## Mn₂CoAl₃ in No. 123, (100) face, top layer half a layer of Mn₂Co, then 3 Al
DFT (r2SCAN) results
tensile surface stress averaged over directions: 1.6 N/m

## DyNiSb2 in P4/nmm, (001) surface, ending in half a plane of Sb over Dy
DFT (r2SCAN) results
tensile surface stress averaged over directions: 1.1 N/m

## ordered TiGe₁.₅Si₀.₅ in No. 20, (110) face, top layer half a layer of Ge, then half a layer of Ge and 2 Ti
DFT (r2SCAN) results
tensile surface stress averaged over directions: 0.8 N/m

## triclinic KGdMo₂O₈, (001) face, top layer K, then O
DFT (r2SCAN) results
tensile surface stress averaged over directions: 0.3 N/m

## Y₄ON₃ in No. 221, (110) face, top layer half a layer of Y₂N₂, then Y₂ON
DFT (r2SCAN) results
tensile surface stress averaged over directions: 1.0 N/m

## Y₂RhSi₃ in No. 194, (10-11) face, top layer 3 Si, then Rh and 4 Y
DFT (r2SCAN) results
tensile surface stress averaged over directions: 1.0 N/m

## Y5SbTe5 in C2/m, (001) surface, ending in half a plane of Te over YTe
r2SCAN+rVV10 results
tensile surface stress averaged over directions: 0.4 N/m

## MoFe2 Laves phase in P63/mmc, (10-10) surface, ending in Mo2Fe over 2 Fe
DFT (r2SCAN) results
tensile surface stress averaged over directions: 1.6 N/m

## Sc4TiN4 in I4/m, (001) surface, ending in Sc4TiN4 over Sc4TiN4
DFT (r2SCAN) results
tensile surface stress averaged over directions: 3.2 N/m

## SrPdIn₄ in No. 63, (010) face, top layer half a layer of In, then In
DFT (r2SCAN) results
tensile surface stress averaged over directions: 0.4 N/m

## AsSe₂ in No. 12, (310) face, top layer Se, then Se and As
r2SCAN+rVV10 results
tensile surface stress averaged over directions: -0.4 N/m

## Ca2Pd2Ag in Immm, (011) surface, ending in half a plane of Ag over Pd
DFT (r2SCAN) results
tensile surface stress averaged over directions: 0.8 N/m

## LaZrNi₂Ge₂ in No. 164, (0001) face, top layer half a layer of La, then Ge
DFT (r2SCAN) results
tensile surface stress averaged over directions: 1.8 N/m

## FeCuSb in No. 129, (100) face, top layer half a layer of FeCuSb, then FeCuSb
DFT (r2SCAN) results
tensile surface stress averaged over directions: -0.1 N/m

## Sb2AsS2 in C2/m, (10-1) surface, ending in S over Sb and As
r2SCAN+rVV10 results
tensile surface stress averaged over directions: 0.2 N/m

## Heusler CuAuZn2 in Fm-3m, (111) surface, ending in half a plane of Cu over Zn
DFT (r2SCAN) results
tensile surface stress averaged over directions: 1.7 N/m

## Th₃Tl₅ in No. 63, (110) face, top layer Tl, then Tl and 2 Th
DFT (r2SCAN) results
tensile surface stress averaged over directions: 0.5 N/m

## Co₂B in No. 62, (210) face, top layer B, then Co
DFT (r2SCAN) results
tensile surface stress averaged over directions: 3.3 N/m

## LaFe₂AsN in No. 63, (001) face, top layer half a layer of LaAs, then Fe
DFT (r2SCAN) results
tensile surface stress averaged over directions: 0.9 N/m

## Magnéli phase V₆O₁₁, (102) face, top layer V₂O₂, then O
DFT (r2SCAN) results
tensile surface stress averaged over directions: 1.8 N/m

## MnGa₄ in No. 229, (110) face, top layer half a layer of Ga, then MnGa₂
DFT (r2SCAN) results
tensile surface stress averaged over directions: -0.3 N/m

## Ba₉Sn₃N₂ in No. 164, (0001) face, top layer Sn, then 3 Ba
DFT (r2SCAN) results
tensile surface stress averaged over directions: 0.4 N/m

## SrPtIn₆ in No. 123, (100) face, top layer half a layer of In, then SrPtIn₂
DFT (r2SCAN) results
tensile surface stress averaged over directions: 0.8 N/m

## MnPdSi in No. 189, (20-21) face, top layer half a layer of Pd, then MnSi, pattern: 2 of 2 that end so
DFT (r2SCAN) results
tensile surface stress averaged over directions: 1.5 N/m